DFT results

Calculations on MgNi2H3 (Cmce) with DFT-r2SCAN yield a volume of 7.6 Å^3/atom.
Calculations on monoclinic Zn<sub>3</sub>Mn<sub>4</sub>Hf<sub>2</sub>C<sub>3</sub> (C2/c) with DFT-r2SCAN yield a volume of 12.5 Å^3/atom.